Q: What does PBEsol give for Fe5Si [No. 189] (ε_biax = +1% in the (0001) plane)?
A: The mean atomic volume is 10.3 Å3/atom.

Task: estimate the PET-OMat-S (machine-learned potential) result for FePt4Zn [No. 123] (ε_biax = -1.5% in the (001) plane).
Answer: mean atomic volume 14.6 Å3/atom

Q: What does PBEsol give for tetragonal barium tungsten oxide (uniaxial strain ε = -3.6% along [001])?
A: The mean atomic volume is 16.3 Å3/atom.

Task: estimate the r²SCAN+rVV10 result for TaTiNbW4Cr [No. 166] (R-3m chemical order, 0% hetero-pairs).
Answer: mean atomic volume 15.7 Å3/atom